formula & space group & method & E_form [eV atom⁻¹] \\
\hline
Co-Ni compound CoNi5 & P4/mmm, no. 123 & DFT (r2SCAN) & 0.0 \\
MgHfZr2N4 (magnesium hafnium zirconium nitride) & I4/mmm, no. 139 & DFT (r2SCAN) & -1.8 \\
AgCuIn2Te4 (silver copper indium telluride) & I-42m, no. 121 & r²SCAN+rVV10 & -0.3 \\
Ge2SiN4 & Imma, no. 74 & DFT (r2SCAN) & -0.4 \\